Within r2SCAN+rVV10, a (100) slab of orthorhombic Ba2 In1 Sb1 Se5 (space group No. 36) (top layer Ba2 In1 Sb1 Se5, then Ba2 In1 Sb1 Se5) is found to have an outer atoms move out from slab middle (Ba) of -0.12 Å, an outer atoms move out from slab middle (In) of -0.36 Å and an outer atoms move out from slab middle (Sb) of -0.32 Å.
A (100) slab of monoclinic Cu2 Hg1 In2 S5 (space group No. 8) (top layer half a layer of HgS, then In) was studied in r²SCAN, where its work function equals 5.00 eV.
trigonal Hf3 N4 Sc2 (space group No. 164) was studied in r²SCAN, where its nearest neighbours (Hf–N) equals 2.23 Å and its nearest neighbours (Sc–N) equals 2.23 Å.
Si at infinite dilution in cubic Au1 Mn1 Sb1 (space group No. 216) was studied in r²SCAN (remark: it replaces Sb; with a chemical potential of 0.0 eV for the replaced atom), where its heat of solution from its element equals 0.02 eV.
A hydrogen interstitial defect in B8 MgTe was studied in r2SCAN+rVV10 with HSE06 band edges, where its transition level above valence band (+1/-1) equals 1.38 eV and its transition level below conduction band (+1/-1) equals 0.13 eV.
monoclinic As3 I7 Se1 (space group No. 8) was studied in r2SCAN+rVV10, where its volume equals 34.9 Å³/atom.
A (111) slab of tetragonal Pb3 Sn1 Te4 (space group No. 123) (top layer PbTe, then SnTe, from the bulk band edges) was studied in HSE06, where its electron affinity equals 3.63 eV.
Within r2SCAN+rVV10, cubic Ag1 Cr2 Te4 (space group No. 227) is found to have a net moment of 0.81 μB/atom.
The germanium self-interstitial in tetragonal garnet CaGeO₃ (Δμ at the growth limit of lowest defect ΔH_f) was studied in r2SCAN with HSE06 band edges (remark: further charges may be stable), where its formation energy with Fermi level at valence band top (charge +4) equals -6.05 eV, its formation energy with Fermi level at valence band top (charge +3) equals -3.42 eV, its formation energy with Fermi level at valence band top (charge +2) equals -1.46 eV, its formation energy with Fermi level at valence band top (charge +1) equals 2.72 eV and its formation energy with Fermi level at valence band top (charge 0) equals 5.95 eV.
Within HSE06, In vacancy in BiInS3 (space group P21/m) (remark: further charges may be stable) is found to have a transition level above valence band (+3/+1) of 0.46 eV, a transition level below conduction band (+3/+1) of 1.51 eV, a transition level above valence band (+1/-3) of 1.03 eV and a transition level below conduction band (+1/-3) of 0.94 eV.
Within HSE06, As on B's site in cubic BAs (space group F-43m) (remark: shallow levels aren't counted) is found to have a highest stable charge of 2 e and a lowest stable charge of 0 e.
Within r2SCAN+rVV10, rhombohedral Sc3 Te4 (space group No. 160) is found to have an exfoliation energy of 18.4 meV/Å², an exfoliation energy of 39 meV/atom, a layer states at Fermi level of 0.36 per eV per atom, a layer step in vacuum level of 0.17 eV and a layer thickness between outermost nuclei of 10.29 Å.
A vanadium atom occupying a cobalt lattice site in orthorhombic perovskite YCoO₃ (assuming phase equilibrium with the bulk decomposition products) was studied in r2SCAN with HSE06 band edges, where its formation energy with Fermi level at valence band top (charge +2) equals -2.44 eV, its formation energy with Fermi level at valence band top (charge +1) equals -0.77 eV, its formation energy with Fermi level at valence band top (charge 0) equals 1.53 eV and its formation energy with Fermi level at valence band top (charge -1) equals 4.14 eV.
A (101) slab of tetragonal C4 Nb4 Sc1 (space group No. 87) (top layer Nb, then C and Nb) was studied in r²SCAN, where its tensile surface stress averaged over directions equals 0.2 N/m.
An oxygen atom occupying a phosphorus lattice site in chalcopyrite CdGeP₂ (space group No. 122) was studied in r2SCAN with HSE06 band edges, where its zero phonon line (electron capture at charge +1) equals 0.86 eV, its relaxation energy (electron capture at charge +1) equals 0.66 eV, its mean phonon energy (electron capture at charge +1) equals 11 meV, its lower bound on the Huang Rhys factor (electron capture at charge +1) equals 58.0 and its classical barrier to nonradiative capture (electron capture at charge +1) equals 0.01 eV.
Within r²SCAN, a (103) slab of tetragonal Cu2 Ge2 Y1 (space group No. 139) (top layer Cu, then Ge) is found to have an outer atoms move out from slab middle (Cu) of -0.39 Å.